Simulation summary

Task: estimate the r2SCAN result for Ga₂Nb₂Sc in P4/mbm, #127.
Answer: mean Bader charge (Sc) 1.42 e, mean Bader charge (Nb) 0.45 e and mean Bader charge (Ga) -1.15 e

Q: What does r2SCAN give for La3Pd4Ge2 in C2/m?
A: The mean Bader charge (La) is 1.60 e, the mean Bader charge (Pd) is -0.91 e and the mean Bader charge (Ge) is -0.59 e.